Calculated properties

According to Boltzmann equation in the hybrid HSE06, Al2CS (I-42d) has a share of the lattice thermal conductivity that is tunnelling between modes at 300 K by the Boltzmann equation in HSE06 of 0.41 %, a ratio of the best direction's lattice thermal conductivity to the worst's at 300 K by the Boltzmann equation in HSE06 of 1.12, a lattice thermal conductivity in its worst direction at 300 K by the Boltzmann equation in HSE06 of 60.30 W/(m K), a mean width of the phonons, as a share of their frequency, at 300 K by the Boltzmann equation in HSE06 of 0.30 % and a mean lattice thermal conductivity in HSE06 at 300 K of 62.62 W/(m K).
At the r2SCAN level, the Sc-Mg-In compound Sc3MgIn (#63) shows a shear modulus of 35 GPa and a Young's modulus of 88 GPa.
According to derived from AMSET without the carriers' screening of phonons (r2SCAN's bands fitted to HSE06's, with spin-orbit coupling), and from the phonons' Boltzmann equation (r2SCAN), Mg6Se5S (#12) has a peak figure of merit with holes at 900 K for the lattice scaled from 300 K of 0.379.
According to HSEsol, of the electrons alone, at long wavelengths, stannum indium sulfide (#160) has a birefringence of 0.044 and a refractive index of 2.513.
According to r2SCAN, a (100) slab of iron aluminum boride Fe6AlB2 (#71) has a work function of 3.9 eV.
At the r2SCAN level, a (51-1) slab of Tc-Pd-Pt compound Tc2PdPt8 (#12) shows a work function of 5.4 eV.
According to r2SCAN, a (113) slab of Ba-Ag-In-Sn compound Ba2Ag3InSn4 (#5) has a surface energy of 0.6 J/m².
At the a thermal average over PBEsol's bands (fitted to HSE06's, with spin-orbit coupling) level, cubic calcium hexafluorozirconate (#225) shows a holes' conductivity mass on HSE06's bands of 5.751 mₑ.
According to HSE06, Ag2CdSiTeS3 (#8) has a calculated band gap of 1.5 eV.
At the HSE06 level, epsilon-vanadyl phosphate (#9) shows a calculated band gap of 3.3 eV.
According to r2SCAN+rVV10, a PbIn2Te2Se2(001) slab (#66) has a surface energy of 0.3 J/m².
At the HSE06 level, the scandium indium sulfide ScInS3 (#36) shows a calculated band gap of 2.8 eV.